crystal, space group, system, theory, remark, result
the reaction N(CH3)2* + H2O* → HN(CH3)2* + OH* on W(110), -, -, RPBE//rev-vdW-DF2, -, E_a relative to separately adsorbed reactants 0.35 eV
single gas-phase pair of neutral Hf and Pb atoms, -, "ΔE = E_pair − ΣE_atom, lowest electronic state identified", scalar-relativistic ωB97M-V, "not checked against measurements; lacks spin-orbit coupling, which matters here", E_int at R = 2 Å 3.812 eV; E_int at R = 2.2 Å 0.365 eV; E_int at R = 2.4 Å -0.964 eV
an extra Rh atom in organosilicate glass (SiCOH) with one methyl group to each Si, -, mean over cells' lowest sites, HSE06 on r²SCAN geometries, not checked against measurements; the glass is a bond-switching model, (2+/+) level relative to the valence band maximum 0.92 eV; (+/0) level relative to the valence band maximum 2.94 eV; (0/−) level relative to the valence band maximum 5.07 eV
OH⁻-induced splitting of Al(OH)2(H2O)-SbH2 (AlSb model cluster) at its Al–Sb bond under aqueous conditions, -, "with 3 extra water molecules treated explicitly, 1 mol L⁻¹ etchant, via hydrolysis", r²SCAN-D4/SMD//B3LYP-D4, "this method missed its lab check; the metal has fewer neighbors than in many solids, so may react far more easily than its film; the metal may hold too few waters; ωB97M-V's barriers on metals are below measured ones", "activation free energy at 25 °C (largest rise from the reactants or any earlier minimum) 5.7 kJ/mol; log10 k (Eyring, per bond, k in s⁻¹, 25 °C, 1 M etchant) 11.8"
Al2Ti, "Cmmm, #65", "vacant titanium site (VTi), a < b setting", r²SCAN, not checked against measurements; uses lower magnetic states in which it wasn't relaxed, "pressure derivative of the migration enthalpy, ∂H_m/∂p, for hops along b 1.5 Å^3; effective attempt frequency ν* from the Vineyard formula, b direction 38 THz; magnitude of the imaginary frequency at the saddle point along b 3.0 THz"
single gas-phase pair of neutral As and Tc atoms, -, "lowest-energy electronic solution found, head-on encounter, energy as E_CM", scalar-relativistic Hartree-Fock, not checked against measurements, classical turning point at 1000 eV 0.624 Å; classical turning point at 3000 eV 0.4504 Å
reaction Ru(PhEt)* → Ru* + PhEt* on Ru(10-15), -, PhEt: ethylbenzene, rev-vdW-DF2, "this method missed its lab check; the barrier may be too low, as DFT didn't follow the whole path", E_a from the adsorbed reactant 0.91 eV
"amorphous multicomponent oxide with In, Ga and Zn cations in a mole ratio of 1:3:2", -, "O atom (neighbours Zn at 1.85 Å (which has 4 O), Ga at 1.85 Å (4 O), Ga at 1.88 Å (4 O)), pristine, quenched model 4", r²SCAN ΔSCF, not checked against measurements; a learned potential made the glass, core-electron binding energy shift ΔCEBE of O 1s from the O mean in the defect-free film 0.75 eV
w-CoO(0001) with a bridging OH density of 5.7 × 10¹⁴ cm⁻² (Co native oxide model), -, "tetrakis(dimethylamido)hafnium adsorbed on a full inhibitor layer of aniline (bound by aniline + OH* → C6H6N* + H2O; 3.6 per nm²), 1.40 nm² supercell, gas pressure 10 Pa", transition-state theory on rev-vdW-DF2//r²SCAN+rVV10, not checked against measurements; this method nearly closes the oxide's gap; with estimated vibrations, "log10(equilibrium coverage) of the molecularly adsorbed species at 250 °C, as a fraction of sites and with reactions neglected -9.8"
"P-doped Ge (Fd-3m, 2.0×10²⁰ cm⁻³, 0.463 at.% substitutional P)", -, "neutral dopants in a periodic supercell, undoped r2SCAN lattice parameters, without SOC, CBM taken at L", TASK on r²SCAN geometries, the same calculation in HSE06 missed its lab check; the band edge that is followed isn't the host's outermost in this method, calculated Δ(E_C − E_V) of the pristine host with the same density n of jellium-compensated electrons -0.004 eV
nickel disilicide, "Fm-3m, #225", "slip along [100] on the (001) plane, 1.39 Å between the planes across the cut, 3% out-of-plane tensile strain, constant-stress enthalpy including the work term of the normal load", PBEsol on r²SCAN geometries, not checked against measurements, γ_us (normal relaxation only) 1471 mJ/m²
"wurtzite AlN (0001) slab model (space group P63mc, 10 cation layers, no substrate)", -, "adsorption of OH⁻ at the positive polar face and H⁺ at the opposite face, each at an areal density of 3 per 33 Å², 2×2 cell", r²SCAN+rVV10, not checked against measurements, average M–N_4c bond length on the positive polar face 1.91 Å; average Bader charge on N atoms bonded to 4 cations at the positively polarized surface -2.37 e; mean bond distance to the cations for 3-coordinate NH on the positively polarised face 2.01 Å; mean Bader charge of μ_3-NH on the face at the positive end of the polarization -1.57 e; mean bond distance to the cations for 2-coordinate NH2 on the positively polarised face 2.02 Å; mean Bader charge of μ_2-NH2 on the face at the positive end of the polarization -0.82 e
"amorphous multicomponent oxide with In, Ga and Zn cations in a mole ratio of 10:1:1", -, "Zn atom (neighbours O at 1.95, 1.98, 2.00 and 2.08 Å; H at 1.75 Å; nearest metal In at 3.07 Å; 1.75 Å from the defect) at interstitial H (charge 0; as H on metal; nearest metals Zn at 1.7 Å, In at 2.2 Å, In at 2.8 Å, In at 3.0 Å and Ga at 3.2 Å)", HSE06 on r²SCAN geometries, a learned potential made the glass; the structure isn't a minimum in HSE06; this form is never the stable one in HSE06, s-like net spin within the atom's PAW radius -0.008 electrons; p spin population ρ_p inside the atom's PAW sphere 0.004 electrons; d component of the site-projected spin magnetisation (PAW sphere) 0.064 electrons
the reaction Ni(acac)* + H* → Ni* + Hacac* on Ni(111), -, "Hacac: acetylacetone (enol), acac: acetylacetonate", rev-vdW-DF2, "this method missed its lab check; the saddle is only one stage's, and another may be higher; DFT didn't follow the whole path", E_a relative to separately adsorbed reactants 1.26 eV
gas-phase dissociative electron attachment e⁻ + Si(OMe)3 → Si(OMe)2 + OCH3⁻, -, -, ωB97M-V//ωB97X-D3(BJ), not checked against measurements, 0 K thermochemical threshold energy 1.14 eV
α-Al2O3, R-3c, "P on O's site, charge -1, C2 symmetry, atom: the defect's P, with 4 Al as neighbours", r²SCAN, -, largest principal self-force constant with all other atoms frozen 47.5 eV/Å²; second-largest eigenvalue of the single-atom Hessian (all other atoms frozen) 34.5 eV/Å²; on-site force constant along the softest direction (all other atoms fixed) 13.9 eV/Å²
carbon adatom on a free-standing trigonal-prismatic (2H) WS2 monolayer, -, -, r²SCAN+rVV10, the same atoms are lower as another defect; such values missed their lab check, "(2+/+) level relative to the valence band maximum -0.66 eV; (2+/+) level's depth below the conduction band minimum 2.63 eV; Fermi-level position of the +2/+1 charge-state transition, with the vacuum level as zero -6.61 eV; (+/0) level relative to the valence band maximum 0.80 eV; (+/0) level's depth below the conduction band minimum 1.17 eV; Fermi-level position of the +1/0 charge-state transition, with the vacuum level as zero -5.15 eV"
single gas-phase pair of neutral He and Cr atoms, -, "ΔE = E_pair − ΣE_atom, lowest electronic state identified", scalar-relativistic PBE0, not checked against measurements, E_int at R = 1.2 Å 5.425 eV; E_int at R = 1.3 Å 3.648 eV; E_int at R = 1.4 Å 2.431 eV; E_int at R = 1.5 Å 1.667 eV; E_int at R = 1.6 Å 1.183 eV; E_int at R = 1.8 Å 0.662 eV
F-terminated m-HfO2(-111) (18.3 F nm⁻²), -, "C atom (bonded to 2 H, O and C) of intact adsorbed EtOH, at a coverage of 0.76/nm²", PBEsol ΔSCF on r²SCAN+rVV10 geometries, "not checked against measurements; the surface is metastable, as it has a lower form; a bond of the surface opens", "core-level C 1s binding-energy shift (relative to C bonded to 2 H, O and C in gaseous EtOH) 0.43 eV"
amorphous SiO2 surface bearing 4.1 OH groups per nm², -, "bis(cyclopentadienyl)dimethylhafnium adsorbed on a full inhibitor layer of bis(dimethylamino)dimethylsilane (bound by SiMe2(NMe2)2 + H* → SiC4H12N* + C2H7N; 2.1 per nm²), 1.45 nm² supercell, gas pressure 10 Pa", transition-state theory on HSE06-D3(BJ)//r²SCAN+rVV10, not checked against measurements; one patch of a glass that a learned potential made; the slab has a lower form; with estimated vibrations, "log10(equilibrium coverage) of the molecularly adsorbed species at 250 °C, as a fraction of sites and with reactions neglected -5.9"
CHF2CFCHF2⁺ + F + 2e⁻ channel in electron ionization of gaseous CHF2CF2CHF2, -, "parent molecule: 1,1,2,2,3,3-hexafluoropropane", ωB97M-V//ωB97X-D3(BJ), -, 0 K thermochemical threshold energy 14.33 eV
gaseous MoFCl4, -, -, PBE0-D3(BJ), -, "molecular dipole 0.58 D; HOMO energy level -7.87 eV; calculated HOMO–LUMO gap 2.70 eV; vibrational zero-point energy 20.5 kJ/mol; standard absolute molar entropy, 298 K 397 J/(mol K); harmonic wavenumber of the strongest infrared band 404 cm^-1"
monoclinic zirconium dioxide, -, "vacant oxygen site paired with a fluorine-on-oxygen substitution (VO–FO), charge 0, spin 1/2, on the O site with 4 Zr at a mean 2.21 Å and the O site with 3 Zr at a mean 2.09 Å, about C1 symmetry, nucleus: O with 3 Zr at 2.05 to 2.14 Å, 5.08 Å from the atom with the most spin", DD-PBE0 on HSE06 geometries, -, "isotropic hyperfine interaction with the oxygen-17 nucleus -4.66 MHz; oxygen-17 anisotropic hyperfine constant b, defined by A∥ = a + 2b -0.73 MHz; ¹⁷O NQCC -0.72 MHz; atomic spin population (Voronoi partitioning) 0.006 electrons"
α-silicon nitride, -, "rhodium-on-silicon substitution (RhSi), at the 6c position, 4 × N at ⟨d⟩ = 1.74 Å", DD-RSH-CAM, this charge state isn't settled, d_NN(Rh–N) at q = -2 2.02 Å; off-centre displacement of the Rh atom at charge -2 0.15 Å; d_NN(Rh–N) at q = -4 2.07 Å; off-centre displacement of the Rh atom at charge -4 0.65 Å; d_NN(Rh–N) at q = -5 2.05 Å; off-centre displacement of the Rh atom at charge -5 0.81 Å